Computed values

YCu4Al8 (space group I4/mmm, #139) by r2SCAN => one-dimensional rms displacement of Y atoms at 298 K 0.069 angstrom, one-dimensional rms displacement of Cu atoms at 298 K 0.083 angstrom, one-dimensional rms displacement of Al atoms at 298 K 0.080 angstrom
MgScGaS4 (space group Pnma, #62) by r2SCAN => mean polar LO phonon energy 46 meV
ordered Mg0.25Hg0.25Cd0.5Se (space group I-42m, #121) by r2SCAN+rVV10 => highest phonon frequency ω_max 302 cm⁻¹, highest LO phonon frequency at Γ 302 cm⁻¹, mean phonon frequency 136 cm⁻¹, TD derived from the average phonon frequency 260 K, maximum phonon gap 80 cm⁻¹, phonon zero-point energy EZP 25.2 meV atom⁻¹
Al2SeO6 (space group Pnnm) by r2SCAN => cv at 298 K 0.625 kJ/(kg K)
MgHgSe2 (space group Pmn21) by r2SCAN and r2SCAN+rVV10 => high-frequency dielectric constant 6.69, phonon contribution to the static permittivity 5.43, refractive index 2.59, birefringence Δn 0.121, electronic zero-frequency reflectivity R(0) 0.196, electronic polarizability 17.2 Å³ per formula unit
BaIn2P2 (space group P63/mmc, #194), at 600 K by r2SCAN+rVV10 => median phonon mean free path for heat conduction 27 nm, median velocity of the phonons responsible for heat conduction 2.2 km s⁻¹, median relaxation time τ of the heat carriers 14 ps
CuSiAsS (space group R3m, #160) by r2SCAN => calculated Eg^dir 0.62 eV
Ga2VMoO6 (space group C2/c, #15) by r2SCAN+U => rms displacement of Ga along the a axis at 298 K 0.065 angstrom, rms displacement of Ga along the b axis at 298 K 0.072 angstrom, √⟨u_c²⟩ of Ga at 298 K 0.076 angstrom, rms displacement of V along the a axis at 298 K 0.067 angstrom, rms displacement of V along the b axis at 298 K 0.066 angstrom, √⟨u_c²⟩ of V at 298 K 0.064 angstrom